Calculated properties

When a neutral vacant bismuth site (7-fold site) in graţianite (Bi2MnS4) (pure-element reservoirs, 28-atom supercell) is calculated with r²SCAN (remark: not the ground state), the formation energy is 2.48 eV. We ran BEEF-vdW on a neutral Pd-on-Ca antisite in CaPdO3 in Cmcm (30-atom cell, from the pure elements) (remark: doubtful: it includes the strain energy of another functional's geometry) and found that its formation energy is 6.81 eV. When neutral oxygen at an interstitial site in CaPt3Si in I4mm, tetragonal (pure-element reservoirs, 25-atom supercell) is calculated with AM05 (remark: doubtful: it includes the strain energy of another functional's geometry), the formation energy is -1.15 eV. We ran HSE06 on neutral copper at an interstitial site in Ba3In2O5Se in P4/mmm, tetragonal (pure-element reservoirs, 33-atom supercell) (remark: doubtful: it includes the strain energy of another functional's geometry) and found that its formation energy is 2.48 eV.